First-principles data

[r²SCAN+rVV10] CaFI/GeSe bilayer: interlayer binding energy per unit area = 13.4 meV Å⁻², interlayer distance = 3.58 Å, dipole-induced potential step at the interface = -0.127 eV
[r²SCAN+rVV10] HfNBr on MoSe2: interlayer binding energy per unit area = 15.3 meV Å⁻², interlayer distance = 3.56 Å, dipole-induced potential step at the interface = -0.0758 eV
[r²SCAN+rVV10] Mg(OH)2/GaS bilayer: interlayer binding energy per unit area = 12.7 meV Å⁻², interlayer distance = 2.46 Å, dipole-induced potential step at the interface = -0.0898 eV
[r²SCAN+rVV10] WSSe/BiOBr bilayer: interlayer binding energy per unit area = 14.0 meV Å⁻², interlayer distance = 3.53 Å, dipole-induced potential step at the interface = 0.0285 eV